{"formula": "Ta3Nb3As3Sb2P", "sg": "C2", "xc": "r2SCAN", "shortest center-to-vertex distance in the Nb coordination polyhedron [angstrom]": 2.597, "longest Nb bond length in the first coordination shell [angstrom]": 2.744}
{"formula": "Zr2HfNbSe8", "sg": "C2/m, No. 12", "xc": "r2SCAN+rVV10", "shortest center-to-vertex distance in the Nb coordination polyhedron [angstrom]": 2.623, "longest Nb bond length in the first coordination shell [angstrom]": 2.623}